First-principles data

| Formula | Symmetry | System | Functional | Remark | ΔE_sub [eV] |
|---|---|---|---|---|---|
| Ca2Nb2O7 | #227 | Cr_Nb, 1/8 substitution | GAM | doubtful: it includes the strain energy of another functional's geometry | 4.4 |
| Cs3IrO4 | #139 | Cl_O, 1/16 substitution | rMS-RPBEl | doubtful: it includes the strain energy of another functional's geometry | -0.3 |